Task: estimate the HSE06 on r2SCAN geometries result for a Ga atom (bonded to 4 O; 3.44 Å from the defect) at an O vacancy (charge 0; the missing O was bonded to 3 In and 1 Ga; nearest metals In at 1.5 Å, Ga at 1.8 Å, In at 2.6 Å, In at 2.7 Å and Ga at 3.2 Å) in a-InGaZnO<sub>4</sub> at a low density of 5.53 g/cm³ (remark: such values missed their lab check; a learned potential made the glass; includes a lasting rearrangement of the glass).
Answer: quadrupole interaction constant C_Q of the ⁷¹Ga nucleus -16.0 MHz